Computed values

With DFT-PBEsol, we obtain for ZnCdMgO$_3$ (No. 156) a lattice constant a of 3.348 Å, a lattice constant c of 16.39 Å, a density of 5.221 g/cm³ and a mean distance to the nearest neighbour of 2.016 Å.
With PBE+D3(BJ), we obtain for ordered ZrNCl$_{0.5}$Br$_{0.5}$ (No. 25) a longest distance from N to its first shell of neighbours of 2.146 Å.
With DFT-r2SCAN, we obtain for TaScBa$_2$O$_6$ (No. 123) (biaxial ε$_∥$ = -1.2%, (001) plane) (remark: doubtful) a mean electron mass of 0.46 electron masses.
Calculations on KTaO2S (P4/mmm) (at 10 GPa) with GW (G₀W₀@PBE) yield a calculated band gap of 1.54 eV.
Calculations on Pb$_3$Co$_6$TiSi$_3$ (No. 156) (constrained to the TiCo$_6$Ge$_3$Si$_3$ lattice) with DFT-PBE yield a mean distance to the nearest neighbour of 2.349 Å and a mean distance from the Pb site to its first shell of neighbours of 2.498 Å.
Calculations on TaScN$_2$F$_2$ (No. 115) (constrained to the YTaN$_2$F$_2$ lattice) with SevenNet-0 (machine-learned potential) yield a lowest optical phonon at the zone centre (negative if imaginary) of -93.88 cm⁻¹.
Calculations on Sn$_2$PbBaO$_6$ (No. 25) (at a pressure of 8 GPa) with TPSS yield a calculated band gap of 1.77 eV.
Calculations on Pt$_6$Ge$_2$Si (No. 189) (ε_[1$\bar{1}$00] = +2%, uniaxial) with WC yield a density of states within about 0.2 eV of the Fermi level of 0.205 states/eV per atom.
Calculations on ordered In$_{0.5}$Ga$_{0.5}$P (No. 156) (biaxial ε$_∥$ = -4.5%, (0001) plane) with MACE-MPA-0+D3(BJ) (machine-learned potential) yield a lowest optical phonon at the zone centre (negative if imaginary) of 38.90 cm⁻¹.
With DFT-PBE, we obtain for ordered Mg$_{0.25}$Cd$_{0.25}$Zn$_{0.5}$S (No. 156) a lattice constant a of 3.973 Å, a lattice constant c of 13.06 Å, a density of 3.679 g/cm³, a mean distance to the nearest neighbour of 2.398 Å, a shortest distance from Mg to its first shell of neighbours of 2.442 Å and a longest distance from Mg to its first shell of neighbours of 2.468 Å.
With MACE-MPA-0+D3(BJ) (machine-learned potential), we obtain for ordered In$_{0.5}$Ga$_{0.5}$P$_{0.5}$Sb$_{0.5}$ (No. 156) (biaxial ε$_∥$ = -2.4%, (0001) plane) a lowest optical phonon at the zone centre (negative if imaginary) of 50.49 cm⁻¹.
Calculations on Ni$_3$Co$_3$Fe$_2$ (No. 115) with MACE-MPA-0 (machine-learned potential) yield a volume of 11.2 Å³ per atom.